Simulation summary

crystal, space group, functional, remark, result
Cs6Au4BrCl, I4/mmm, PET-MAD-S 1.6 (machine-learned potential), -, shear modulus (VRH average) 8.08 GPa; Hill-averaged Young's modulus 20.19 GPa; highest phonon frequency at q = 0 for the cell used in the calculation 105.0 cm⁻¹; Cs3Au2Br–Cs3Au2Cl mixing energy (P4/mmm endmembers as reference) 2.028 meV per atom; Poisson's ratio from the Hill-averaged bulk and shear moduli 0.249; polycrystalline P-wave velocity 1.986 km s⁻¹
Ga4AlInAs2Sb4, C2, PET-OMAD-S (machine-learned potential), -, shear modulus (VRH average) 27.35 GPa; Hill-averaged Young's modulus 69.72 GPa; highest phonon frequency at q = 0 for the cell used in the calculation 324.8 cm⁻¹; Ga2AlAsSb2–Ga2InAsSb2 mixing energy (Imm2 endmembers as reference) -0.098 meV per atom; Poisson's ratio from the Hill-averaged bulk and shear moduli 0.275; H_V (empirical estimate) 4.130 GPa
SnGe4Se2Te3, Cm, r2SCAN, -, shear modulus (VRH average) 20.51 GPa; Hill-averaged Young's modulus 50.38 GPa; Poisson's ratio from the Hill-averaged bulk and shear moduli 0.228; polycrystalline P-wave velocity 3.180 km s⁻¹; isotropic aggregate V_S 1.887 km s⁻¹
In2Ga3As4Sb, R3m, PET-MAD-S 1.6 (machine-learned potential), -, shear modulus (VRH average) 30.74 GPa; Hill-averaged Young's modulus 78.07 GPa; second-order elastic constant C11 100.8 GPa; second-order elastic constant C12 36.01 GPa; second-order elastic constant C13 30.11 GPa; second-order elastic constant C33 114.8 GPa
BaSrAgBi, F-43m, AM05, -, shear modulus (VRH average) 19.07 GPa; Hill-averaged Young's modulus 47.52 GPa; second-order elastic constant C11 59.93 GPa; second-order elastic constant C12 16.83 GPa; second-order elastic constant C44 17.57 GPa; Poisson's ratio from the Hill-averaged bulk and shear moduli 0.246
GeHf3C3Sn, Amm2, PET-OMat-S (machine-learned potential), doubtful: the cell is unstable against strain in DFT, shear modulus (VRH average) 27.53 GPa; Hill-averaged Young's modulus 75.42 GPa; Poisson's ratio from the Hill-averaged bulk and shear moduli 0.370; polycrystalline P-wave velocity 3.978 km s⁻¹; isotropic aggregate V_S 1.809 km s⁻¹; Θ_D (elastic) 228.2 K
Be2Zn2SeS3, C2, PET-OMAD-S (machine-learned potential), -, shear modulus (VRH average) 44.44 GPa; Hill-averaged Young's modulus 112.4 GPa; Poisson's ratio from the Hill-averaged bulk and shear moduli 0.265; polycrystalline P-wave velocity 5.957 km s⁻¹; isotropic aggregate V_S 3.368 km s⁻¹; Θ_D (elastic) 432.4 K
InGa3P3Sb, Pm, PBEsol, -, shear modulus (VRH average) 37.39 GPa; Hill-averaged Young's modulus 94.70 GPa; Poisson's ratio from the Hill-averaged bulk and shear moduli 0.267; H_V (empirical estimate) 5.646 GPa; polycrystalline P-wave velocity 4.962 km s⁻¹; isotropic aggregate V_S 2.800 km s⁻¹